A Sn vacancy defect in rutile SnO2 (space group P4_2/mnm) (charge -2, spin 1, about Ci symmetry, nucleus: Sn with 6 O at 1.97 to 2.11 Å, 3.41 Å from the atom with the most spin, mean of 2 alike) was studied in HSE (remark: this charge is never the stable one), where its net spin on the atom (in its Voronoi cell) equals 0.000 electrons. Within scalar-relativistic CCSD(T), the copper–tin neutral-atom pair in isolation (lowest-energy electronic solution found, vs. two non-interacting atoms) (remark: not checked against measurements) is found to have an interaction energy (0.8 Å apart) of 410.9 eV, an interaction energy (0.9 Å apart) of 259.3 eV, an interaction energy (1 Å apart) of 163.0 eV, an interaction energy (1.1 Å apart) of 100.6 eV, an interaction energy (1.2 Å apart) of 62.19 eV and an interaction energy (1.3 Å apart) of 38.69 eV. The reaction 2 As (top layer) → As2(g) + a dimer vacancy (desorption of a group V dimer) at the two atoms of one dimer (bare As and bare As) on clean AlAs(001)-c(4×4)β (the dimer is the middle one of its block, 1.28 nm² cell) was studied in rev-vdW-DF2//r²SCAN+rVV10 (remark: not checked against measurements; for the first to leave a perfect terrace), where its reaction energy (to the separated products) equals 4.18 eV. a polar o-phase (Pca21) Hf0.5Zr0.5O2 (101) film with 8 layers of metal ions and vacuum on both sides (polar c axis, alternating Hf and Zr planes, under +3% biaxial strain, clean surfaces) was studied in r²SCAN+rVV10 (remark: this method missed its lab check; it may have no barrier to the lower form; only metastable), where its change from the bulk in the spacing between cation layers 1 and 2 (counted from the polarization's positive face) equals -30.0 %, its change from the bulk in the spacing between cation layers 2 and 3 (counted from the polarization's positive face) equals 16.6 %, its change from the bulk in the spacing between cation layers 3 and 4 (counted from the polarization's positive face) equals -8.1 %, its change from the bulk in the spacing between cation layers 4 and 5 (counted from the polarization's positive face) equals 2.0 %, its change from the bulk in the spacing between cation layers 5 and 6 (counted from the polarization's positive face) equals -1.6 % and its change from the bulk in the spacing between cation layers 6 and 7 (counted from the polarization's positive face) equals 0.0 %. gaseous Si(OH)2 was studied in PBE0-D3(BJ), where its dipole moment equals 1.78 D, its HOMO energy equals -7.18 eV, its calculated HOMO-LUMO gap equals 5.95 eV, its zero-point energy equals 74.1 kJ/mol, its standard entropy at 298 K equals 270 J/(mol K) and its harmonic wavenumber of the strongest infrared band equals 847 cm-1. An N atom (bonded to 2 H and N, and to Hf of the surface; donating an H bond to O) of intact adsorbed N2H4 on pristine (-111) facet of m-HfO2 (adsorption density 0.76 nm⁻²) was studied in r²SCAN ΔSCF on r²SCAN+rVV10 geometries (remark: its lab check passed, but had no case like this), where its core-level N 1s binding energy (from the vacuum level of the adsorbate-free surface, calibrated to one measured line) equals 406.53 eV. Within optB88-vdW on rev-vdW-DF2 geometries, an ordered monolayer of the phosphonic acid C12H24F3O3P (R-PO(OH)2 → RPO3H* + ½ H2, R = 12,12,12-trifluorododecyl) on bare Cu(111) (4.55 molecules per nm², 1 per cell) (remark: not checked against measurements) is found to have a reaction energy per molecule (from the uncoated surface and the gas, negative if favourable) of -2.87 eV. Al_4 supported on the 0.25 ML (2×2) phase of hcp-bound O on Ru(0001) (energetically best arrangement flat on the substrate) was studied in r²SCAN+rVV10 (remark: the slab's magnetism may be an artefact), where its shortest Al-Al distance within the cluster equals 2.65 Å, its shortest distance to a surface O atom equals 1.83 Å, its net Hirshfeld spin moment on the cluster equals 0.0 μB and its adhesion energy against the free cluster frozen in this shape (positive if bound) equals 11.91 eV. Within harmonic transition-state theory on rev-vdW-DF2, Al(CH3CH(CH2)CH3)Br2(ad) dissociation to AlBr2(ad) + CH3CH(CH2)CH3(ad) over Al3Ta(110) (Al termination) (remark: this method missed its lab check on barriers) is found to have a log10 of the forward rate constant in s⁻¹ (200 °C) of 6.8, a log10 of the forward rate constant in s⁻¹ (300 °C) of 7.8, a log10 of the forward rate constant in s⁻¹ (400 °C) of 8.6, a log10 of the backward rate constant in s⁻¹ (300 °C, per site at unit coverages) of 11.8 and a log10 of the reaction probability per collision from the gas (300 °C) of 0.0. the gas-phase dissociative electron attachment e⁻ + SiMe3(NH2) → SiMe3⁻ + NH2 was studied in CCSD(T)//ωB97X-D3(BJ) (remark: not checked against measurements), where its thermochemical threshold energy at 0 K equals 3.73 eV. the gas-phase reaction Hf(CH3O)(MeCp)2(CH3) + SiH3OH → Hf(OSiH3)(CH3O)(MeCp)2 + CH4 (second reactant: a molecular model of a lone silanol, in its smallest model; surface modeled: silica) was studied in transition-state theory with Eckart tunneling on ωB97M-V//ωB97X-D3(BJ) (remark: not checked against measurements), where its log10 of the reaction probability per collision (100 °C, high-pressure limit) equals -11.0, its log10 of the reaction probability per collision (200 °C, high-pressure limit) equals -10.3, its log10 of the reaction probability per collision (300 °C, high-pressure limit) equals -9.8 and its log10 of the reaction probability per collision (400 °C, high-pressure limit) equals -9.4. a shorted capacitor of polar (Pca21) Hf0.5Zr0.5O2 (001) between Mo(110) electrodes (4 cation planes thick, ordered alloy, bcc Mo strained to fit the film, abrupt single-domain model, polarization counted from cubic fluorite, at the interface that the polarization points toward) was studied in r²SCAN+rVV10 (remark: not checked against measurements; the film reconstructed here), where its distance from the film's outermost cations to the electrode's first plane equals 2.57 Å, its buckling of the electrode's first plane equals 0.30 Å, its Bader charge of the nearer half of the electrode equals 0.40 e/nm², its mean Bader charge of the film's outermost O equals -1.26 e and its greatest height of the film's O beyond its outermost cations equals 1.10 Å.